DFT results

Q: What does r2SCAN meta-GGA give for Ba2La2Cu4O9 (P4mm)?
A: The largest local moment is 0.73 μ_B, the saturation magnetisation μ_0M_s is 0.00 T, the Fermi-level spin polarization magnitude is 0.0 % and the ferromagnetic stabilization energy relative to the lowest competing magnetic order is -75.2 meV per magnetic atom.

Task: estimate the HSE06 hybrid DFT result for K2PtSe2 (Immm, orthorhombic).
Answer: calculated Eg^dir 2.59 eV

Task: estimate the HSE06 hybrid DFT result for scheelite-type lutetium arsenate.
Answer: calculated VBM–CBM gap 5.87 eV

Q: What does r²SCANh give for manganese fluorosilicate (MnSiF6) (P312, trigonal)?
A: The calculated VBM–CBM gap is 6.43 eV.

Q: What does r2SCAN meta-GGA give for YPd2Sn (Fm-3m)?
A: The magnetic moment is 0.00 Bohr magnetons per atom.

Q: What does GGA-PBE give for IrSn (P6/mmm, hexagonal)?
A: The formation enthalpy is -0.14 eV atom⁻¹.

Q: What does r2SCAN meta-GGA give for Nb2FeC (P63/mmc, hexagonal)?
A: The cell volume per atom is 13.9 Å^3/atom.

Q: What does r2SCAN meta-GGA give for V2FeSi (Ama2, orthorhombic)?
A: The Fermi-level spin polarization magnitude is 13 %.

Q: What does r2SCAN meta-GGA give for Na8ZrO6 (R-3)?
A: The crystal density is 3.21 g/cc, the energy above the convex hull of competing phases is 51 meV per atom and the cohesion energy is 3.98 eV atom⁻¹.

Task: estimate the a study of an altermagnet's splitting in HSE06 (with r²SCAN's k-mesh correction) result for NaAgMnTe2 (Fdd2, orthorhombic) (remark: from a coarse k-mesh).
Answer: average altermagnetic spin splitting (HSE06) 0.074 eV

Q: What does r²SCAN+rVV10 give for ordered Sr0.75Ca0.25O (Pm-3m, cubic)?
A: The formation enthalpy is -3.06 eV atom⁻¹.

Task: estimate the r2SCAN meta-GGA result for ThMnCuGe2 (P42/mmc, tetragonal).
Answer: energy above the convex hull of competing phases 9 meV per atom and Fermi-level density of states 0.29 per eV per atom

Q: What does r²SCAN+rVV10 give for CsScI3 (P63/mmc, hexagonal)?
A: The crystal density is 4.69 g/cc, the energy above the convex hull of competing phases is -7 meV per atom, the cohesion energy is 3.38 eV atom⁻¹ and the Fermi-level density of states is 0.42 per eV per atom.

Q: What does GGA-PBEsol give for Rb2Fe3U2O10 (P1) (remark: the magnetic order is undecided)?
A: The largest local moment is 3.22 μ_B, the saturation magnetisation μ_0M_s is 0.19 T, the Fermi-level spin polarization magnitude is 44 % and the ferromagnetic stabilization energy relative to the lowest competing magnetic order is -80 meV per magnetic atom.

Task: estimate the HSE06 hybrid DFT result for CsSnI2Cl (P4/mmm, tetragonal).
Answer: calculated Eg^dir 0.68 eV

Q: What does r2SCAN meta-GGA give for HgTiTe2 (P-3m1, trigonal)?
A: The formation enthalpy is -0.59 eV atom⁻¹.

Task: estimate the r2SCAN meta-GGA result for Zr2Fe3Si (R-3m).
Answer: cell volume per atom 14.6 Å^3/atom

Q: What does HSE06 hybrid DFT give for NaLuBr4 (P2/c, monoclinic)?
A: The calculated Eg^dir is 5.46 eV.

Task: estimate the r2SCAN meta-GGA result for Ti6N (C2/m, monoclinic).
Answer: formation enthalpy -0.55 eV atom⁻¹

Task: estimate the r²SCAN+rVV10 result for RaHfBr6 (R-3).
Answer: cell volume per atom 35.3 Å^3/atom

Q: What does HSE06 hybrid DFT give for Hg3Al2Te6 (C2, monoclinic)?
A: The calculated VBM–CBM gap is 1.29 eV.

Task: estimate the r2SCAN meta-GGA result for ThCo2As2 (P4/nmm, tetragonal) (spin-unpolarized).
Answer: formation enthalpy -0.72 eV atom⁻¹

Task: estimate the r2SCAN meta-GGA result for Mg5S3Cl4 (C2/m, monoclinic).
Answer: cell volume per atom 20.5 Å^3/atom

Q: What does r²SCAN+U give for Cs2MnVF6 (Fm-3m, cubic)?
A: The crystal density is 5.06 g/cc and the energy above the convex hull of competing phases is 1 meV per atom.